Computed values

Calculations on orthorhombic ordered Al0.5Ga0.5N (Pmc2_1) with DFT-PBEsol yield an atomic volume of 10.9 Å^3/atom.

Calculations on trigonal Zn2Ag (P-3m1) with PET-OMat-S (machine-learned potential) yield an atomic volume of 16.1 Å^3/atom.